1. amorphous InGaZnO4, O atom (bonded to 2 Ga and 1 Zn; to 1 In, 2 Ga and 2 Zn without the defect; 2.36 Å from the defect) at an O vacancy holding one H (charge +1; as H on metal; the missing O was bonded to 1 In and 3 Ga; nearest metals Ga at 2.0 Å, Ga at 2.3 Å, Ga at 2.4 Å, In at 2.5 Å and Ga at 3.7 Å): LAK on r²SCAN geometries (remark: such values missed their lab check; a learned potential made the glass) electric quadrupole coupling constant C_Q of the O-17 nucleus 4.17 MHz